Calculated properties

amorphous InGaZnO₄, O atom (bonded to 2 In and 2 Zn; 2.92 Å from the defect) at an O vacancy (charge +2; the missing O was bonded to 2 In, 1 Ga and 1 Zn; nearest metals In at 2.3 Å, Zn at 2.4 Å, In at 2.5 Å, Ga at 2.8 Å and Zn at 3.3 Å) | LAK on r2SCAN geometries (remark: such values missed their lab check; a learned potential made the glass) | quadrupole coupling C_Q of ¹⁷O: 2.61 MHz